{"formula": "Ag₅AuIn₂", "sg": "C222", "xc": "DFT-PBE", "average DOS within approximately ±0.4 eV of the Fermi level [states/eV per atom]": 0.282}
{"formula": "NbWS₄", "case": "nanosheet", "xc": "DFT-PBE", "electron work function [eV]": 6.0}
{"formula": "CsHgF₃", "sg": "P4/mmm", "case": "neutral Hg vacancy defect (v(Hg)), 30-atom supercell at -1.2% (001) epitaxial strain", "xc": "DFT (LDA)", "remark": "doubtful: the moment doesn't fit the electron count, so bands are partly filled on this k-mesh", "calculated largest gap near EF [eV]": 1.980, "calculated highest occupied to lowest unoccupied eigenvalue gap [eV]": 0.000}
{"formula": "CdSe", "sg": "Fm-3m", "case": "(001) surface, 14.2 Å film", "xc": "AM05", "remark": "doubtful", "average DOS within approximately ±0.2 eV of the Fermi level [states/eV per atom]": 0.142}
{"formula": "MgCdZn2O4", "sg": "Amm2", "case": "(010) surface, 3.9 Å film", "xc": "DFT-PBEsol", "average distance from each atom to its closest neighbor [angstrom]": 1.941, "slab thickness d between the centres of the outermost atoms [angstrom]": 2.807, "minimum interatomic distance [angstrom]": 1.915}
{"formula": "Te (tellurium)", "case": "(0001) thin film, approx. thickness 12 Å, Se instead of the outermost Te", "xc": "PW91", "remark": "doubtful", "average DOS within approximately ±0.2 eV of the Fermi level [states/eV per atom]": 0.086}
{"formula": "ordered Cd₀.₅Zn₀.₃₇₅Hg₀.₁₂₅Se", "sg": "Cm", "xc": "DFT-PBE", "volume [Å³/atom]": 27}
{"formula": "VSn₃O₈", "sg": "Immm", "xc": "CHGNet 0.3.0 (machine-learned potential)", "B0 [GPa]": 153}
{"formula": "Nb2CoCuSn2", "sg": "P3m1", "case": "(11-20) surface, 8.7 Å film", "xc": "DFT-PBEsol", "surface energy σ [J m-2]": 1.7}
{"formula": "In₂Ga₄SeS₅", "sg": "Cm", "case": "nanosheet, number of layers: 1", "xc": "PBE+D3", "remark": "doubtful", "ionization potential [eV]": 6.0}
{"formula": "Ta (elemental tantalum)", "sg": "Im3̄m", "xc": "DFT (LDA)", "average DOS within approximately ±0.4 eV of the Fermi level [states/eV per atom]": 1.228}
{"formula": "Hf2SnGeO8", "sg": "Immm", "xc": "HSE06@PBE", "calculated electronic band gap [eV]": 4.0}
{"formula": "Au (gold)", "case": "(001) face, 6.1 Å thick layer", "xc": "DFT (LDA)", "remark": "doubtful: it includes the strain energy of another functional's geometry", "surface energy σ [J m-2]": 1.4, "experiment": "Au (Fm-3m): mean surface energy 1.41 J/m² (at melting point, in vacuum, zero creep)"}
{"formula": "C11b moly disilicide(001) slab", "case": "7.9 Å thick layer", "xc": "LDA (VWN)", "average DOS within approximately ±0.2 eV of the Fermi level [states/eV per atom]": 0.535}
{"formula": "ordered Mg₀.₄Hg₀.₆S₀.₂Te₀.₈", "sg": "Cm", "case": "neutral Mg vacancy defect (v(Mg)) (next to 4 Te), 30-atom simulation cell, with respect to the elemental phases", "xc": "DFT (r2SCAN)", "remark": "doubtful: it includes the strain energy of another functional's geometry", "E_f [eV]": 3.8}
{"formula": "HfZrGe2O8", "sg": "I-4", "case": "Nb substituting for Ge (site 1 of 2), 1 in 4", "xc": "PET-OMat-S (machine-learned potential)", "substitutional energy [eV]": -1.8}